Computed values

Crystal, Space group, Case, Method, Remark, Result, experiment
AlIn4P4Sb, Imm2, using the In4AlAs4Sb cell parameters, SevenNet-l3i5 (machine-learned potential), -, shear modulus (Hill average) 27.39 GPa; Young's modulus (Hill average) 65.35 GPa; Poisson's ratio (Hill average) 0.193; longitudinal speed of sound in a polycrystal 4.189 km/s; transverse speed of sound in a polycrystal 2.583 km/s; elastic Debye temperature 274.2 K, -
Ag2CaCl4, C2/m, on the lattice of Ag2CaBr4, PET-OMAD-S (machine-learned potential), -, shear modulus (Hill average) 5.98 GPa; Young's modulus (Hill average) 15.22 GPa; Poisson's ratio (Hill average) 0.272; longitudinal speed of sound in a polycrystal 2.417 km/s; transverse speed of sound in a polycrystal 1.352 km/s; elastic Debye temperature 146.1 K, -
Nb2Hf2CN, P3m1, -, MACE-MPA-0 (machine-learned potential), -, shear modulus (Hill average) 88.75 GPa; Young's modulus (Hill average) 231.7 GPa; elastic constant C11 365.2 GPa; elastic constant C12 131.0 GPa; elastic constant C13 117.5 GPa; elastic constant C33 325.9 GPa, -
CuAg7, Cmmm, -, EAM (force field), -, shear modulus (Hill average) 32.87 GPa; Young's modulus (Hill average) 89.75 GPa; Poisson's ratio (Hill average) 0.365; longitudinal speed of sound in a polycrystal 3.885 km/s; transverse speed of sound in a polycrystal 1.790 km/s; elastic Debye temperature 235.6 K, -
CoNiAs, F-43m, -, MACE-MPA-0 (machine-learned potential), -, shear modulus (Hill average) 54.59 GPa; Young's modulus (Hill average) 148.8 GPa; energy relative to the P-62m structure -17.19 meV/atom; Poisson's ratio (Hill average) 0.363; longitudinal speed of sound in a polycrystal 5.624 km/s; transverse speed of sound in a polycrystal 2.610 km/s, -
CaMg6Lu, P-6m2, -, MACE-MPA-0 (machine-learned potential), -, shear modulus (Hill average) 12.10 GPa; Young's modulus (Hill average) 32.64 GPa; elastic constant C11 49.18 GPa; elastic constant C12 37.01 GPa; elastic constant C13 19.37 GPa; elastic constant C33 74.46 GPa, -
Ti2WAl, P4/mmm, -, PET-MAD-S 1.6 (machine-learned potential), -, shear modulus (Hill average) 59.50 GPa; Young's modulus (Hill average) 156.3 GPa; elastic constant C11 200.8 GPa; elastic constant C12 118.3 GPa; elastic constant C13 106.4 GPa; elastic constant C33 197.7 GPa, -
TaFeNi2, P4/mmm, -, PET-OMat-S (machine-learned potential), -, shear modulus (Hill average) 104.3 GPa; Young's modulus (Hill average) 265.6 GPa; energy relative to the Amm2 structure -12.77 meV/atom; Poisson's ratio (Hill average) 0.274; longitudinal speed of sound in a polycrystal 5.289 km/s; transverse speed of sound in a polycrystal 2.954 km/s, -
GaHg2AgS4, I-42m, -, DFT (LDA), -, shear modulus (Hill average) 15.97 GPa; Young's modulus (Hill average) 44.70 GPa; elastic constant C11 86.71 GPa; elastic constant C12 70.93 GPa; elastic constant C13 67.43 GPa, -
wurtzite HgS, P63mc, -, vdW-DF3-opt1, -, shear modulus (Hill average) 13.19 GPa; Young's modulus (Hill average) 36.78 GPa; energy relative to the P3221 structure 37.74 meV/atom; Poisson's ratio (Hill average) 0.394; longitudinal speed of sound in a polycrystal 3.184 km/s; transverse speed of sound in a polycrystal 1.330 km/s, "HgS (cinnabar, P3121): longitudinal speed of sound 2.4 km/s, transverse speed of sound 1.27 km/s"
InScY2N4, C2, -, PET-OMat-S (machine-learned potential), -, shear modulus (Hill average) 103.7 GPa; Young's modulus (Hill average) 256.1 GPa; highest zone-centre vibration of the computed cell 571.0 cm⁻¹; energy relative to the Pmmm order -13.47 meV/atom; Poisson's ratio (Hill average) 0.235; longitudinal speed of sound in a polycrystal 7.046 km/s, -
In2PAs, P-3m1, -, PET-OMat-S (machine-learned potential), -, shear modulus (Hill average) 12.33 GPa; Young's modulus (Hill average) 34.67 GPa; elastic constant C11 81.13 GPa; elastic constant C12 53.23 GPa; elastic constant C13 44.41 GPa; elastic constant C33 108.8 GPa, -
Sc2MgSe2Te2, C2, -, DFT-PBEsol, -, shear modulus (Hill average) 6.77 GPa; Young's modulus (Hill average) 18.29 GPa; Poisson's ratio (Hill average) 0.351; longitudinal speed of sound in a polycrystal 2.740 km/s; transverse speed of sound in a polycrystal 1.313 km/s, -
GaSeS, P-1, -, DFT (LDA), -, shear modulus (Hill average) 19.00 GPa; Young's modulus (Hill average) 48.98 GPa; Poisson's ratio (Hill average) 0.289, -
TaHfSi, P-62m, -, PET-OMat-S (machine-learned potential), -, shear modulus (Hill average) 81.50 GPa; Young's modulus (Hill average) 210.8 GPa; elastic constant C11 280.5 GPa; elastic constant C12 124.7 GPa; elastic constant C13 126.3 GPa; elastic constant C33 223.5 GPa, -
CuAuK2Se2, C2/m, using the Rb2AuCuSe2 cell parameters, SG4, -, shear modulus (Hill average) 5.41 GPa; Young's modulus (Hill average) 13.68 GPa; Poisson's ratio (Hill average) 0.265; longitudinal speed of sound in a polycrystal 2.050 km/s; transverse speed of sound in a polycrystal 1.159 km/s, -
Al3Cu2CoZrScLi, Pm, -, PET-OMat-S (machine-learned potential), -, shear modulus (Hill average) 34.90 GPa; Young's modulus (Hill average) 93.08 GPa; Poisson's ratio (Hill average) 0.334; longitudinal speed of sound in a polycrystal 5.425 km/s; transverse speed of sound in a polycrystal 2.711 km/s; elastic Debye temperature 359.8 K, -
Cr2CdGeO6, R3, using the CdCr2SnO6 cell parameters, DFT (r2SCAN), -, shear modulus (Hill average) 83.76 GPa; Young's modulus (Hill average) 213.2 GPa; elastic constant C11 288.9 GPa; elastic constant C12 118.1 GPa; elastic constant C13 88.38 GPa; elastic constant C33 250.2 GPa, -
RbBrF2, R-3m, -, SevenNet-l3i5 (machine-learned potential), doubtful: it relaxed to a cell whose proportions differ from the given one's by over 8%, shear modulus (Hill average) 2.43 GPa; Young's modulus (Hill average) 6.88 GPa; elastic constant C11 22.06 GPa; elastic constant C12 12.24 GPa; elastic constant C13 10.93 GPa; elastic constant C33 14.10 GPa, -
Ag2CdGeS2Se2, Fmm2, -, DFT-PBEsol, -, shear modulus (Hill average) 16.11 GPa; Young's modulus (Hill average) 44.41 GPa; Poisson's ratio (Hill average) 0.378; longitudinal speed of sound in a polycrystal 3.900 km/s; transverse speed of sound in a polycrystal 1.726 km/s; elastic Debye temperature 201.3 K, -
TaMoCo8Al2, P3m1, -, DFT (r2SCAN), doubtful, shear modulus (Hill average) 34.39 GPa; Young's modulus (Hill average) 97.05 GPa; elastic constant C11 249.8 GPa; elastic constant C12 159.2 GPa; elastic constant C13 131.2 GPa; elastic constant C33 295.7 GPa, -
Al2Co3B2, Cmmm, -, MACE-MPA-0 (machine-learned potential), -, shear modulus (Hill average) 84.25 GPa; Young's modulus (Hill average) 220.1 GPa; Poisson's ratio (Hill average) 0.306; longitudinal speed of sound in a polycrystal 6.989 km/s; transverse speed of sound in a polycrystal 3.692 km/s; elastic Debye temperature 576.5 K, -
In2Ag6Au3, C2/m, -, MACE-MPA-0 (machine-learned potential), -, shear modulus (Hill average) 20.67 GPa; Young's modulus (Hill average) 57.35 GPa; Poisson's ratio (Hill average) 0.388; longitudinal speed of sound in a polycrystal 3.079 km/s; transverse speed of sound in a polycrystal 1.319 km/s; elastic Debye temperature 167.3 K, -
Sn7STe6, C2/m, -, PET-OMAD-S (machine-learned potential), -, shear modulus (Hill average) 21.75 GPa; Young's modulus (Hill average) 56.28 GPa; Poisson's ratio (Hill average) 0.294; longitudinal speed of sound in a polycrystal 3.391 km/s; transverse speed of sound in a polycrystal 1.832 km/s; elastic Debye temperature 196.3 K, -
ZrCu2AgSe4, I-42m, -, SevenNet-l3i5 (machine-learned potential), -, shear modulus (Hill average) 11.21 GPa; Young's modulus (Hill average) 31.39 GPa; elastic constant C11 57.14 GPa; elastic constant C12 45.93 GPa; elastic constant C13 49.46 GPa; elastic constant C33 73.40 GPa, -
Mg3SSe2, P3m1, -, PET-OMAD-S (machine-learned potential), -, shear modulus (Hill average) 12.70 GPa; Young's modulus (Hill average) 35.04 GPa; elastic constant C11 66.49 GPa; elastic constant C12 42.77 GPa; elastic constant C13 36.87 GPa; elastic constant C33 69.47 GPa, -
IrY6O12, R-3, -, MACE-MPA-0 (machine-learned potential), -, shear modulus (Hill average) 60.52 GPa; Young's modulus (Hill average) 158.9 GPa; elastic constant C11 218.2 GPa; elastic constant C12 113.8 GPa; elastic constant C13 93.27 GPa; elastic constant C33 235.8 GPa, -
ZnHgCd2Te4, Cm, -, PET-MAD-S 1.6 (machine-learned potential), -, shear modulus (Hill average) 14.87 GPa; Young's modulus (Hill average) 39.72 GPa; Poisson's ratio (Hill average) 0.336; longitudinal speed of sound in a polycrystal 3.113 km/s; transverse speed of sound in a polycrystal 1.548 km/s; elastic Debye temperature 160.4 K, -
Ni5Fe2Pt, Cmmm, -, PET-OMat-S (machine-learned potential), -, shear modulus (Hill average) 89.25 GPa; Young's modulus (Hill average) 227.3 GPa; Poisson's ratio (Hill average) 0.274; longitudinal speed of sound in a polycrystal 5.195 km/s; transverse speed of sound in a polycrystal 2.900 km/s; elastic Debye temperature 422.9 K, -
SrH2S2, P-3m1, -, r2SCAN+rVV10, -, shear modulus (Hill average) 8.02 GPa; Young's modulus (Hill average) 20.92 GPa; elastic constant C11 37.46 GPa; elastic constant C12 21.33 GPa; elastic constant C13 9.05 GPa, -
ScCuSeTe, R3m, -, PET-OMat-S (machine-learned potential), -, shear modulus (Hill average) 8.47 GPa; Young's modulus (Hill average) 24.05 GPa; elastic constant C11 78.39 GPa; elastic constant C12 52.50 GPa; elastic constant C13 34.61 GPa; elastic constant C33 59.12 GPa, -
In2LaTlCl6, R3, -, DFT-PBEsol, -, shear modulus (Hill average) 2.86 GPa; Young's modulus (Hill average) 8.02 GPa; elastic constant C11 25.14 GPa; elastic constant C12 20.84 GPa; elastic constant C13 12.10 GPa, -